First-principles data

r2SCAN+rVV10 gives C8H20Br4N2Pb [No. 14] a mean Bader effective charge QB of N of -1.14 e, a mean Bader effective charge QB of H of 0.16 e, a mean Bader effective charge QB of Pb of 1.19 e, a mean Bader effective charge QB of C of 0.07 e and a mean Bader effective charge QB of Br of -0.68 e.
r2SCAN predicts that Sc4MnRu5 [No. 123] has a mean Bader effective charge QB of Sc of 1.48 e, a mean Bader effective charge QB of Mn of 0.65 e and a mean Bader effective charge QB of Ru of -1.31 e.
r2SCAN gives Au3In2Ga2 [No. 12] a mean Bader effective charge QB of Au of -0.84 e, a mean Bader effective charge QB of In of 0.71 e and a mean Bader effective charge QB of Ga of 0.54 e.
r2SCAN gives Sc3Al5O12 [No. 230] a mean Bader effective charge QB of Sc of 2.15 e, a mean Bader effective charge QB of Al of 2.57 e and a mean Bader effective charge QB of O of -1.61 e.
r2SCAN predicts that Nb4Co2C [No. 227] has a mean Bader effective charge QB of Nb of 0.94 e, a mean Bader effective charge QB of Co of -0.91 e and a mean Bader effective charge QB of C of -1.95 e.
r2SCAN+rVV10 gives BaAuSnTe3 [P21/m] a mean Bader effective charge QB of Ba of 1.38 e, a mean Bader effective charge QB of Au of -0.26 e, a mean Bader effective charge QB of Sn of 0.81 e and a mean Bader effective charge QB of Te of -0.65 e.
r2SCAN+rVV10 predicts that Li2Pb3ZrSe6 [No. 12] has a mean Bader effective charge QB of Li of 0.91 e, a mean Bader effective charge QB of Pb of 0.96 e, a mean Bader effective charge QB of Zr of 2.05 e and a mean Bader effective charge QB of Se of -1.12 e.
r2SCAN gives PtCuGa [No. 156] a mean Bader effective charge QB of Pt of -0.79 e, a mean Bader effective charge QB of Cu of 0.19 e and a mean Bader effective charge QB of Ga of 0.60 e.